| formula | system | method | remark | change in the vacuum level from the unmodified surface, with potentials aligned deep in the slab [eV] |
|---|---|---|---|---|
| Si(111), with one H on each top Si atom, after replacing 0.9 H per nm² by I | 1.15 nm² cell | HSE06//r2SCAN+rVV10 | r2SCAN+rVV10 missed its lab check on level shifts | 0.19 |
| initially bare anatase TiO2(101), after replacing 5.2 O per nm² by 2 Br each | 1.16 nm² cell | HSE06//r2SCAN+rVV10 | a rebuilt layer, which a real surface needn't reach | 1.32 |
| originally bare (0001) face of alpha-Al<sub>2</sub>O<sub>3</sub> after uptake of 2.9 HCl molecules per square nanometer | 1.37 nm² cell | HSE06//r2SCAN+rVV10 | - | 2.09 |
| amorphous HfO2 with 6.7 OH per nm², after replacing 6.7 OH per nm² by Cl | 1.20 nm² cell | HSE06//r2SCAN+rVV10 | a rebuilt layer, which a real surface needn't reach; one patch of a glass that a learned potential made | 2.25 |
| fluorinated bixbyite In<sub>2</sub>O<sub>3</sub>(111) slab with 3.4 F_bridge per nm² plus 4.5 adsorbed HF per nm² | 1.78 nm² cell | HSE06//r2SCAN+rVV10 | a rebuilt layer, which a real surface needn't reach | 0.55 |
| AlN(10-10), with one OH on each top Al and one H on each top N, after replacing 6.5 OH per nm² by F | 0.93 nm² cell | RPBE//r2SCAN+rVV10 | the starting surface has a lower form | 1.54 |
| initially bare wurtzite ZnO(10-10), after replacing 1.5 O per nm² by S | 1.34 nm² cell | RPBE//r2SCAN+rVV10 | - | 0.24 |
| previously adsorbate-free (100) face of MgO loaded with 11.4 HCl per square nanometer | 1.41 nm² cell | RPBE//r2SCAN+rVV10 | a rebuilt layer, which a real surface needn't reach | 2.97 |
| hydroxylated α-quartz SiO<sub>2</sub>(0001) (9.7 geminal silanols/nm²) after adsorption of 5.6 HF/nm² | 1.44 nm² cell | rev-vdW-DF2//r2SCAN+rVV10 | - | -0.06 |
| structurally rearranged NH<sub>2</sub>- and NH-functionalized amorphous Si<sub>3</sub>N<sub>4</sub> with fluorine in place of 0.9 NH<sub>2</sub> groups per square nanometer | 1.16 nm² cell | r2SCAN+rVV10 | one patch of a glass that a learned potential made | 0.07 |
| initially bare Si0.5Ge0.5(100), with buckled dimers (p(2×2)), after adsorbing 4.9 HCl per nm² | 1.23 nm² cell | RPBE//r2SCAN+rVV10 | a rebuilt layer, which a real surface needn't reach; one random arrangement of the alloy; r2SCAN+rVV10 missed its lab check on level shifts | 0.39 |
| (-111) surface of monoclinic ZrO<sub>2</sub>, bare at first, then loaded with 0.8 HF per nm² | 1.33 nm² cell | HSE06//r2SCAN+rVV10 | - | -0.09 |